When Ru2Si (Pnma, no. 62) is calculated with r2SCAN+rVV10, the density of states within about 0.4 eV of the Fermi energy is 0.732 states/eV per atom.
As measured, ErNiAl (P-62m) has a saturation moment per atom of 2.47 μB (Fe2P type, extrapolated from fields up to 20 kOe). When ErNiAl (P-62m, no. 189) is calculated with HSE03, the total magnetic moment per atom is 1.05 μB/atom.
We ran LDA on CrAl5 (C2/c) and found that its density of states within about 0.4 eV of the Fermi energy is 0.371 states/eV per atom.
When La2SeF2Cl2 (R-3m) is calculated with MS-PBEl, the CBM effective mass is 1.04 m_e.